Calculated properties

Q: What does DFT-r2SCAN give for Ga substituting for Si in CuInSiO4 in Imma (1 in 6)?
A: The lattice parameter a is 5.779 Å, the lattice constant b is 6.814 Å, the c-axis lattice parameter is 7.845 Å, the average bond length at the dopant site (4 nearest neighbors) is 1.886 Å and the lattice volume change on a per-atom basis is 0.128 %.

Task: estimate the DFT-r2SCAN result for a film, in (001) orientation, of La3RhSe2 (~9 Å thick, indexed on the ordered crystal's axes, outermost Se replaced by S).
Answer: electronic density of states near the Fermi level (within about 0.2 eV) 0.681 states/eV per atom